Simulation summary

At the PBE0 level, 211 MAX phase chromium aluminium carbide shows a magnetic moment of 0.03 μB/atom.
According to HSEsol, rock-salt EuSe in Fm-3m has a magnetic moment of 3.50 μB/atom. When it is measured, the saturation moment per atom is 3.35 μB (NaCl type, 0 K, ferromagnetic state in applied field).
At the DFT (PBEsol) level, CuF in F-43m shows a magnetic moment of 0.00 μB/atom.
According to revPBE, scheelite gadolinium lithium fluoride (remark: in its own antiferromagnetic order) has a magnetic moment of 0.00 μB/atom.